DFT results

formula; space group; system; method; remark; result
Pt2Al3; P-3m1, No. 164; -; PBEsol + Boltzmann transport; the same calculation in r2SCAN missed its lab check; "electron-phonon resistivity at 373 K along [100] 6.76 uOhm cm; ρc(373 K), phonon-limited 12.0 uOhm cm; direction-averaged phonon-limited resistivity at 373 K 7.90 uOhm cm"
amorphous indium-zinc oxide (5:1 In:Zn); -; "In atom (bonded to 6 O; 2.80 Å from the defect) at interstitial H (charge +1; as a hydroxyl; nearest metals In at 2.4 Å, In at 2.5 Å, In at 2.6 Å, In at 2.8 Å and In at 3.3 Å)"; r2SCAN; "such values missed their lab check, which had only other elements; a learned potential made the glass"; "C_Q(¹¹⁵In) 246 MHz; EFG asymmetry parameter η 0.63"
aqueous-phase deprotonation step [Zn(OH)2(H2O)3] → [Zn(OH)3(H2O)]⁻ + H2O + H⁺; -; -; ωB97M-V/SMD//B3LYP-D4 with 12 explicit outer waters; "this method missed its lab check; the method's mean absolute error on like measurements is 1.6 log units"; "acid ionization constant (pK_a) at 25 °C 9.9; standard Gibbs energy of reaction (ΔrG°) at 25 °C 56.7 kJ/mol"
rhombohedral YOF; -; Ta_i defect; DD-RSH-CAM; "a lower state may be missing; a further charge may be stable; this method missed its lab check"; "highest stable defect charge state 5 e; lowest stable charge state 0.00 e"
bare RuAl(110); -; O atom (bonded to C, and to Al and Ru of the surface) of intact adsorbed EtCOOH, coverage 1.00 per nm²; RPBE ΔSCF on r2SCAN+rVV10 geometries; its lab check passed, but had no case like this; oxygen 1s electron binding energy below the Fermi level after calibration against a single experimental peak 531.37 eV
GaN (space group P63mc) with 2.08% Ge occupancy of the N sites (9.2×10²⁰ Ge atoms per cm³); -; regularly spaced neutral dopants, constrained to the pristine r2SCAN cell, no SO coupling; TASK on r2SCAN geometries; "not checked against measurements; the valence band edge is ill-defined"; "shift due to doping of the lowest-energy majority-spin level arising from the splitting of the valence band maximum (VBM) -0.145 eV; share of the majority-spin VBM spectral weight carried by the lowest split level 72 %; energy of the second-lowest majority-spin VBM-derived level relative to the undoped VBM 0.790 eV; spectral weight of the next-to-lowest majority-spin level formed by the splitting of the top of the valence band 22 %"
Si; -; nearest-neighbor O_i–Ge_Si pair, charge 0, atom: Si with 1 O at 1.61 Å, 2 Si at 2.32 Å and 1 Ge at 2.37 Å, 1.6 Å from the defect; r2SCAN ΔSCF; "such values missed their lab check; one k-point can split like atoms by about 0.3 eV; the frozen core may make Si's shifts 10 to 20% too large"; "binding-energy shift of the Si 2p photoemission peak from its position in the defect-free material 0.60 eV; initial-state Si 2p binding-energy shift with respect to the pristine crystal 0.31 eV; core-hole screening component of the silicon 2p XPS chemical shift vs. the defect-free crystal 0.29 eV"
bare Cu(111) surface; -; "reaction Hf(OtBu)4 → Hf(OtBu)3* + OtBu* (Hf(OtBu)4 = tetrakis(tert-butoxo)hafnium) at a full inhibitor layer of acetylacetone (enol) (bound by Hacac → C5H7O2* + ½ H2; 2.7 per nm²), less one molecule per cell,, surface cell area 1.48 nm², p = 10 Pa"; transition-state theory on r2SCAN+rVV10; "not checked against measurements; a product has no bond to the surface, and might desorb; an unconfirmed saddle; includes a rearrangement of the surface; the inhibitors move aside, over an unknown barrier; with estimated vibrations"; "log10 of the site-normalised net rate (s⁻¹) at 150 °C, parallel reactions not considered -1.4; log10 of the site-normalised net rate (s⁻¹) at 250 °C, parallel reactions not considered -2.0; log10 of the site-normalised net rate (s⁻¹) at 350 °C, parallel reactions not considered -2.4"
rhombohedral-stacked WS2 bilayer in the AbA BcB configuration; -; out-of-plane pressure of 2 GPa, stacking labeled bottom to top, anions in uppercase; rev-vdW-DF2; not checked against measurements; theoretical bandgap 1.27 eV
m-HfO2; -; Zr_Hf defect, net spin moment: 0 μB for charge 0, 1 μB for charge -1; HSE06 + one-dimensional multiphonon theory; "from an extrapolated curve; near or past the s-wave limit, so it only shows fast capture; such values missed their lab check badly, and real capture can be far faster"; "direct non-radiative multiphonon capture cross-section for electrons at 300 K, defect initially in charge state 0 1.2e-15 cm²; direct non-radiative multiphonon capture cross-section for electrons at 150 K, defect initially in charge state 0 3.3e-16 cm²; direct non-radiative multiphonon capture cross-section for electrons at 450 K, defect initially in charge state 0 2.7e-15 cm²; nonradiative electron capture coefficient at 300 K, direct multiphonon emission, for a center initially in charge state 0 1.1e-08 cm³/s; local Arrhenius activation energy of the electron-capture cross-section σn at about 300 K, trap charge 0 before capture 0.06 eV"
MoP; P-6m2; free-standing 0.84 nm thick (10-10) film, 6 atomic layers, unlike faces with the top one P-terminated, with 9.7 N atoms/nm² adsorbed in an ordered layer on the top face, 300 K, current along [1-210]; PBEsol on rescaled r2SCAN geometries; not checked against measurements; "ballistic conductance per unit width for a Fermi level shift of -0.2 eV 6.77 G₀/nm; ballistic conductance per unit width for a Fermi level shift of -0.1 eV 5.69 G₀/nm; ballistic conductance per unit width for a Fermi level shift of +0.1 eV 5.80 G₀/nm; ballistic conductance per unit width for a Fermi level shift of +0.2 eV 5.78 G₀/nm"
the gas-phase dissociative ionization e⁻ + ZrCl2(OiPr) → ZrCl(OiPr) + Cl⁺ + 2 e⁻; -; -; r2SCAN-D4//ωB97X-D3(BJ); "not checked against measurements; a ground state's spin is unsure"; thermochemical reaction threshold ΔE(0 K) 18.43 eV
Si-site Cl at the symmetric tilt grain boundary with (114) boundary plane and [1-10] tilt axis in C11b WSi2; -; one segregated atom for every 0.82 nm² of boundary; r2SCAN; not checked against measurements; E_seg,min (from a substitutional site in bulk WSi2, negative if bound) -2.09 eV
tungsten cluster (n = 6) on a monolayer WSe2 support; -; no reaction with the surface; r2SCAN+rVV10; this method missed its lab check; energy of the heaped or upright form less the flat-lying form -3.00 eV
methylated amorphous SiO2 (a model of SiOCH), with 2.8 Si-CH3 and 1.4 OH per nm²; -; WF6 adsorbed, 1.45 nm² cell; optB88-vdW//r2SCAN+rVV10; "not checked against measurements; one patch of a glass that a learned potential made; the slab may have a lower form"; non-dissociative adsorption energy (negative if bound) -0.62 eV
perovskite SrTiO3 with 1 Sr replaced by La and 1 Ti by Al in a supercell of 4 formula units; -; minimum-energy configuration among those tried, (110) film, biaxial strain ε∥ = +2%, SG P1, apc ≤ bpc; r2SCAN+rVV10; "not checked against measurements; functionals disagree on how polar it is; for one orientation of the dopants; the cell is polar, so this may be a frozen ferroelectric's response; omits the quantum motion that keeps real SrTiO3 non-polar; includes local shifts around the defects"; polarization estimated from nominal ionic charges 5.7 μC cm⁻²
polar Pca2₁ ZrO2 containing Al on 6.25% of cation sites together with compensating O-site vacancies on 1.56% of O sites; -; fully relaxed Zr30Al2O63 supercell, one special quasi-random structure; r2SCAN+rVV10; -; "average Bader charge of Al 2.59 e; average Bader charge of Zr 2.69 e; average Bader charge of O -1.36 e"
NiSi; Pnma; randomly placed Ni atoms on Si sites, 12.0 per 100 lattice sites, or 24% of the Si sites; r2SCAN on PBEsol geometries; "the lattice partly rebuilt itself on relaxing; a cell changed shape, which a film might not allow"; electronic density of states at the Fermi energy, N(EF) 0.43 states/(eV atom)
amorphous In-Ga-Zn-O (In:Ga:Zn = 4:2:3); -; O atom (neighbours Zn at 2.06 Å (which has 4 O), In at 2.14 Å (6 O), In at 2.15 Å (6 O), In at 2.20 Å (5 O)), defect-free, melt-quenched sample 1; r2SCAN ΔSCF; "not checked against measurements; a learned potential made the glass"; O 1s core-level binding energy shift relative to the O average in the defect-free film 0.08 eV
amorphous gallium-zinc oxide (1:5 Ga:Zn); -; "O atom (bonded to 4 Zn; 2.97 Å from the defect) at interstitial H (charge +1; as a hydroxyl; nearest metals Zn at 2.4 Å, Zn at 2.6 Å, Zn at 2.6 Å, Zn at 3.0 Å and Ga at 3.0 Å)"; LAK on r2SCAN geometries; "such values missed their lab check; a learned potential made the glass"; ¹⁷O quadrupolar coupling constant C_Q -1.57 MHz
bare amorphous InGaZnO4; -; "surface Zn atom (bonded to 3 O, and to N of the adsorbate; 1.6 Å below the adsorbate-free surface's top heavy atom) beside intact adsorbed In(NMe2)3, coverage 0.86 per nm²"; r2SCAN ΔSCF on r2SCAN+rVV10 geometries; "its lab check passed, but had no case like this; one small patch, and a learned potential made the glass; its calibration, in a metal, may not carry over"; BE(Zn 2p3/2) relative to E_vac of the surface prior to adsorption (single-line experimental calibration) 1027.41 eV
one adsorbed copper atom on a dimerized Ge(100)-(2×1) surface whose dimer atoms each carry a single hydrogen atom; -; -; transition-state theory on PBEsol with r2SCAN+rVV10's prefactor; "the same calculation in r2SCAN+rVV10 missed its lab check on barriers; a lower route may have been missed; a lower site may have been missed; the adatom is metastable, as it's lower once it enters or rearranges the surface; the prefactor is assumed, and may be tenfold off"; "Γ_hop per path in the easiest direction at 25 °C 1600 s⁻¹; Γ_hop per path in the easiest direction at 100 °C 110000 s⁻¹; Γ_hop per path in the easiest direction at 250 °C 1.3e+07 s⁻¹; Γ_hop per path in the easiest direction at 400 °C 1.8e+08 s⁻¹"
hydrolysis of Si(OH)F2–OSiH3 (a cluster mimicking SiO2) at the Si–O bond promoted by NH3(aq); -; associative pathway, 3 additional explicit waters, etchant concentration 1 mol/L; r2SCAN-D4/SMD//B3LYP-D4; this method missed its lab check; "Gibbs free energy of the reactant complex relative to the separated reactants at 25 °C -12.1 kJ/mol; Gibbs free energy difference ΔG at 25 °C of transition state 1 (Si-O formation accompanied by H transfer) with respect to the sum of the isolated reactants 28.2 kJ/mol; Gibbs free energy of the intermediate (adduct) relative to the separated reactants at 25 °C -25.5 kJ/mol; Gibbs free energy of TS2 (Si–O bond cleavage) relative to the separated reactants at 25 °C 26.7 kJ/mol; relative free energy of the product complex (PC) at 25 °C, with the sum of the isolated reactants set to zero -6.6 kJ/mol"
Sr3Al2Sn2; Immm, No. 71; r²SCAN geometry, a < b < c setting; HSE06; -; "a-axis ρ₀λ figure of merit in the constant-mean-free-path approximation 30.0 ×10⁻¹⁶ Ω m²; ρ₀λ product along b (constant mean free path approximation) 36.0 ×10⁻¹⁶ Ω m²; resistivity–mean free path product for transport along c, constant-λ approximation 281 ×10⁻¹⁶ Ω m²; resistivity-mean free path product ρλ in the constant-λ approximation (from the orientationally averaged conductivity) 46.4 ×10⁻¹⁶ Ω m²"
gas-phase reaction CF3Cl → CF3 + Cl; -; -; a collision-limit estimate on PBE0-D3(BJ); not checked against measurements; "upper-bound log10 k(p→∞) at 200 °C, with k in s⁻¹ -21.6; upper-bound log10 k(p→∞) at 300 °C, with k in s⁻¹ -14.9; upper-bound log10 k(p→∞) at 400 °C, with k in s⁻¹ -10.1"
Si DB with three C nearest neighbours near the interface of SiO2/4H-SiC, polar faces; -; 0.8 Å into the 4H-SiC from interface 1, the Si face, (0001), of 4H-SiC against SiO2, total charge 0, reaction: Si-Cl + H2O → Si-OH + HCl; r2SCAN; "one path at one site in one model; an end point may not be fully relaxed; not checked against measurements"; "ΔEIS relative to a lone neutral passivated DB and H2O gas -0.05 eV; TS energy vs. isolated neutral passivated site + H2O(g) 1.47 eV"
TaN; P-6m2; WC-type structure, in biaxial tension in (0001), equal strains in the plane, free along its normal; r2SCAN; -; biaxial modulus in the linear elastic regime 841 GPa
hydroxylated β-Ga2O3(010), with 5.8 terminal OH and 5.8 bridging OH per nm²; -; reaction O-H* + InEt3 → O-InEt2* + C2H6 (first ligand exchange), 1.37 nm² cell; transition-state theory on HSE06-D3(BJ)//r2SCAN+rVV10; r2SCAN+rVV10 missed its lab check on barriers; "log10 of the surface reaction rate constant in s⁻¹, starting from the adsorbed state, at 100 °C 5.5; log10 of the surface reaction rate constant in s⁻¹, starting from the adsorbed state, at 200 °C 6.9; log10 of the surface reaction rate constant in s⁻¹, starting from the adsorbed state, at 300 °C 7.8; log10 of the surface reaction rate constant in s⁻¹, starting from the adsorbed state, at 400 °C 8.4"
splitting of an adsorbed CN species into atomic C and atomic N, both adsorbed on Ni(111); -; -; optB88-vdW//rev-vdW-DF2; the same calculation in rev-vdW-DF2 missed its lab check; activation barrier relative to the adsorbed reactant 1.90 eV
gas-phase dissociation BHMe → BMe + H; -; -; ωB97M-V//ωB97X-D3(BJ); not checked against measurements; D_0 3.05 eV
oxidative reaction between the HO2⁻ ion and the Si–H bond of Si(GeH3)(SiH3)(OH)–H (model cluster for SiGe) in aqueous medium; -; 1 M etchant, +3 explicit H2O, multi-step oxidation; PBE0-D3(BJ)/SMD//B3LYP-D4; this method missed its lab check; "Gibbs free energy of the reactant complex relative to the separated reactants at 25 °C -16.2 kJ/mol; Gibbs energy of activation Δ‡G for TS1 measured from the isolated reactants (formation of the Si-O bond, 25 °C) 22.7 kJ/mol; Gibbs free energy of the intermediate (adduct) relative to the separated reactants at 25 °C -1.1 kJ/mol; ΔG‡ of TS2 for H transfer with O–H formation, Si–H cleavage and O–O cleavage at 25 °C, measured from the separated reactants 38.9 kJ/mol; relative free energy of the product complex (PC) at 25 °C, with the sum of the isolated reactants set to zero -444.6 kJ/mol"
reaction VO(NH2)2(g) + e⁻ → VO(NH2)⁻(g) + NH2(g); -; -; PBE0-D3(BJ)//ωB97X-D3(BJ); not checked against measurements; thermochemical reaction threshold ΔE(0 K) 2.68 eV